Calculated properties

CoAl3 in R-3m, no. 166 by DFT (r2SCAN) => N(E) within ~0.2 eV of EF 0.373 states/eV per atom, average Fermi velocity 6.333 10⁵ m/s, spin polarization near EF -29.84 %, max. atomic spin moment ms 0.979 μB
RuIr in R-3m, no. 166 by DFT-PBE => N(E) within ~0.2 eV of EF 0.942 states/eV per atom, average Fermi velocity 6.835 10⁵ m/s
marcasite FeTe2 in Pnnm, no. 58, (001) face, 5.8 Å film by vdW-DF-cx (remark: doubtful) => N(E) within ~0.2 eV of EF 1.305 states/eV per atom
CdZn in P-6m2, no. 187, (11-20) face, 8.7 Å film by DFT-PBE => N(E) within ~0.2 eV of EF 0.409 states/eV per atom
C49 TiSi2, (001) face, 8.9 Å film by revPBE => N(E) within ~0.2 eV of EF 0.345 states/eV per atom
FeB-type HfSi in Pnma, no. 62 by PW91 => N(E) within ~0.2 eV of EF 0.216 states/eV per atom
rock-salt ZrC in Fm-3m, no. 225, (001) face, 9.4 Å film by DFT-PBEsol => N(E) within ~0.2 eV of EF 0.156 states/eV per atom
VWSi4 in C2/m, no. 12, (100) face, 3.9 Å film by DFT-PBE => N(E) within ~0.2 eV of EF 1.201 states/eV per atom
rock-salt ZrN by LDA (VWN) => N(E) within ~0.2 eV of EF 0.330 states/eV per atom, average Fermi velocity 10.28 10⁵ m/s
TiWN in P3m1, (11-20) surface, 7.5 Å film by DFT-PBEsol => N(E) within ~0.2 eV of EF 0.669 states/eV per atom
Pd, (111) face, 6.7 Å film by RPBE => N(E) within ~0.2 eV of EF 2.366 states/eV per atom
TiPtSi2 in Pmn21 by DFT-PBEsol => N(E) within ~0.2 eV of EF 0.438 states/eV per atom
AgCu2Sn, (100) film, about 9 Å thick (on the ordered crystal's own axes) by DFT-PBEsol => N(E) within ~0.2 eV of EF 0.299 states/eV per atom
AuSn2Sb2 in Aea2, no. 41 by r2SCAN+SOC (remark: doubtful) => N(E) within ~0.2 eV of EF 0.467 states/eV per atom
MoP in P-6m2 by DFT (LDA) => N(E) within ~0.2 eV of EF 0.416 states/eV per atom, average Fermi velocity 5.920 10⁵ m/s
ZrTiSi2, (100) film, about 8 Å thick (on the ordered crystal's own axes), with Ta for the outermost Ti by WC => N(E) within ~0.2 eV of EF 0.628 states/eV per atom
Pd2InSb, (100) slab, about 8 Å thick (on the ordered crystal's own axes), with Sn for the outermost In by DFT-PBE => N(E) within ~0.2 eV of EF 0.397 states/eV per atom
HfNi2Si2 in I4/mmm, no. 139, (100) face, 7.4 Å film by DFT-PBE => N(E) within ~0.2 eV of EF 0.859 states/eV per atom
Si3C in R3m, no. 160, (11-20) face, 6.6 Å film by DFT-PBE => N(E) within ~0.2 eV of EF 0.322 states/eV per atom
rhombohedral Bi, (11-20) face, 4.5 Å film by DFT-PBEsol (remark: doubtful) => N(E) within ~0.2 eV of EF 0.279 states/eV per atom
MgLu, (11-20) slab, about 10 Å thick, with Y for the outermost Lu by DFT-PBE => N(E) within ~0.2 eV of EF 1.454 states/eV per atom
C14 Laves phase ZrRu2, (10-10) face, 4.4 Å film by DFT-PBE => N(E) within ~0.2 eV of EF 1.453 states/eV per atom
Ni3Sn2Sb2 in C2/m, no. 12, (110) face, 11.3 Å film by DFT (r2SCAN) => N(E) within ~0.2 eV of EF 0.324 states/eV per atom
NbMo2 in Fmmm, no. 69, (100) face, 4.8 Å film by DFT (r2SCAN) => N(E) within ~0.2 eV of EF 1.360 states/eV per atom
AgIn in P-6m2, no. 187 by DFT-PBE => N(E) within ~0.2 eV of EF 0.282 states/eV per atom, average Fermi velocity 11.29 10⁵ m/s
InAgTe2 in P-421m, no. 113 by r2SCAN+D3(BJ) => N(E) within ~0.2 eV of EF 0.198 states/eV per atom
PdTaNbS6 in Cm by r2SCAN+rVV10 => N(E) within ~0.2 eV of EF 0.120 states/eV per atom
Zn2Al5 in C2/m, (100) surface, 9.4 Å film by DFT-PBE => N(E) within ~0.2 eV of EF 0.432 states/eV per atom
FeB4 in Pnnm, (010) surface, 5.3 Å film by DFT (LDA) (remark: doubtful) => N(E) within ~0.2 eV of EF 0.469 states/eV per atom
LiCu3 in I4/mmm, no. 139, (100) face, 5.5 Å film by DFT-PBE (remark: doubtful) => N(E) within ~0.2 eV of EF 0.330 states/eV per atom
NbPdSi in Pnma, no. 62, (001) face, 3.7 Å film by DFT-PBEsol => N(E) within ~0.2 eV of EF 0.733 states/eV per atom
La2Ni2Ga3Al in Cmmm, no. 65 by DFT-PBE => N(E) within ~0.2 eV of EF 0.751 states/eV per atom, polycrystalline shear modulus in the Voigt-Reuss-Hill approximation 43.63 GPa, aggregate Young's modulus Y (VRH) 111.3 GPa